{"formula": "LiC4N3", "sg": "C2/m", "case": "spin polarisation off", "xc": "r2SCAN+rVV10", "E_form [eV atom⁻¹]": 0.13}